Sc2CF2 MXene | BEEF-vdW | theoretical E_g: 1.1 eV
SrCuO4 [P-1], (001) surface, 6.1 Å film | HSE (remark: doubtful: the gap is so narrow that the bands may be crossed or inverted) | theoretical E_g: 0.0 eV
In4AlP4Sb [Cm, No. 8], (11-20)-oriented surface, 4.2 Å film | HSE | theoretical E_g: 2.4 eV
Ta2Mo [P4/mmm] | HISS | theoretical E_g: 0.0 eV
Pd8AgZn2 [C2/m] | optPBE-vdW | theoretical E_g: 0.0 eV
Zn2Ga2Al3 [C2/m], (100) surface, 17.1 Å film | HSE | theoretical E_g: 0.0 eV
MgCd5Te6 [Cm, No. 8] | HSE | theoretical E_g: 1.8 eV
MgSc4Al5 [P4/mmm, No. 123], (110)-oriented surface, 8.9 Å film | HSE | theoretical E_g: 0.0 eV